First-principles data

Task: estimate the r²SCAN+rVV10 result for Mg2HgZn2Se5 (space group No. 119).
Answer: percent change in lattice parameter a per 1% change in volume 0.35 and % change in c per 1% change in cell volume 0.30

Q: What does r2SCAN meta-GGA give for eta-Cu2In (space group No. 194)?
A: The percent change in lattice parameter a per 1% change in volume is 0.32 and the % change in c per 1% change in cell volume is 0.36.

Q: What does r²SCAN+U give for ZnNiO2 (space group No. 166)?
A: The percent change in lattice parameter a per 1% change in volume is 0.33 and the % change in c per 1% change in cell volume is 0.34.

Task: estimate the r2SCAN meta-GGA result for Cu2ZnSiSeS3 (space group No. 8).
Answer: percent change in lattice parameter a per 1% change in volume 0.32, Δb/b (%) per 1% ΔV/V 0.34 and % change in c per 1% change in cell volume 0.33

Task: estimate the r2SCAN meta-GGA result for Ba4Nb3O10 (space group No. 139).
Answer: percent change in lattice parameter a per 1% change in volume 0.32 and % change in c per 1% change in cell volume 0.37

Task: estimate the r2SCAN meta-GGA result for Hf3TiN4 (space group No. 166).
Answer: percent change in lattice parameter a per 1% change in volume 0.33 and % change in c per 1% change in cell volume 0.34

Q: What does r²SCAN+rVV10 give for Ca2Sb (space group I4/mmm)?
A: The percent change in lattice parameter a per 1% change in volume is 0.38 and the % change in c per 1% change in cell volume is 0.24.

Q: What does r2SCAN meta-GGA give for Li6CuB4O10 (space group No. 2)?
A: The percent change in lattice parameter a per 1% change in volume is 0.60, the Δb/b (%) per 1% ΔV/V is 0.32 and the % change in c per 1% change in cell volume is 0.13.

Task: estimate the r2SCAN meta-GGA result for MoIr3 (space group No. 194).
Answer: percent change in lattice parameter a per 1% change in volume 0.35 and % change in c per 1% change in cell volume 0.30

Task: estimate the r2SCAN meta-GGA result for Ba4HfO6 (space group R-3c).
Answer: percent change in lattice parameter a per 1% change in volume 0.38 and % change in c per 1% change in cell volume 0.25

Task: estimate the r²SCAN+rVV10 result for Ge3As2Te6 (space group No. 166).
Answer: percent change in lattice parameter a per 1% change in volume 0.19 and % change in c per 1% change in cell volume 0.62

Task: estimate the r²SCAN+rVV10 result for Ag2HgSiTe4 (space group No. 121).
Answer: percent change in lattice parameter a per 1% change in volume 0.34 and % change in c per 1% change in cell volume 0.32